Computed values

| crystal | case | functional | remark | result |
|---|---|---|---|---|
| V_Ga–H complex near the a-Al2O3/a-InGaZnO4 interface | in the amorphous InGaZnO4, 2.2 Å away from interface 1 | HISS | one site in one model; the passivant doesn't stay bonded at the defect; includes a wider rearrangement of the stack; an unsure charge correction; its depth differs with its charge; the same calculation in HSE06 missed its lab check | E_t − E_v (+4/+2), a-InGaZnO4 1.61 eV; E_t − E_v (0/-2), a-InGaZnO4 2.35 eV |
| an isolated pair of neutral B and N atoms | lowest electronic state found, classical scattering by the repulsive part of the potential, by centre-of-mass energy | scalar-relativistic r2SCAN | not checked against measurements | diffusion cross-section Q⁽¹⁾ at E = 100 eV 1.12 Å²; diffusion cross-section Q⁽¹⁾ at E = 300 eV 0.501 Å²; diffusion cross-section Q⁽¹⁾ at E = 1000 eV 0.174 Å²; diffusion cross-section Q⁽¹⁾ at E = 3000 eV 0.0550 Å² |